DFT results

W in place of one Si atom in the top plane of the Co/Si-terminated CoSi(100) surface / BEEF-vdW on rescaled rev-vdW-DF2 geometries (remark: the same calculation in rev-vdW-DF2 missed its lab check on pure metals) / segregation energy relative to the equivalent site 4.4 Å below the surface (negative if this site is favored): 0.15 eV
anatase TiO2 with 1 Ti replaced by Zr in a supercell of 8 formula units, pseudomorphic (101) layer, biaxial strain ε_∥ = -2%, sp. gr. Cm / LDA (remark: not checked against measurements) / E(strained) − E(stress-free): 21.8 meV per formula unit / average biaxial stress (+ tensile, − compressive): -4.9 GPa
carbon-doped oxide (SiCOH) with two CH3 for every three Si (amorphous Si27C18O45H54 model), reaction Si-CH3 + CH3OH → Si-OCH3 + CH4 of one molecule with one Si-CH3 bond, one typical bond, r = 1.83 Å, θ(Si–C–X) = 109°/111°/112°, nearest neighbors of attacked Si: 3 O and 1 C, of leaving C: 3 H and 1 Si / PBE0-D3(BJ) on r²SCAN+rVV10 geometries (remark: barely checked against measurements; the glass is a bond-switching model; probably about 0.2 eV too low, to judge by coupled cluster on molecules) / reaction barrier measured from the free molecule and the empty glass: 1.85 eV / E_act with respect to the molecule's most favorable state next to the bond: 2.25 eV
a-Al2O3 (7.2 F/nm²), surface Al atom (bonded to F and 3 O; 1.6 Å below the adsorbate-free surface's top heavy atom) beside intact adsorbed AlMe2Cl, surface coverage 0.90 nm⁻² / r²SCAN on r²SCAN+rVV10 geometries (remark: one small patch, and a learned potential made the glass; the surface is metastable, as it has a lower form; a bond of the surface opens) / Bader effective charge of aluminum in the ground state: 2.49 e / Bader charge of Al with the core hole (hole charge included): 2.96 e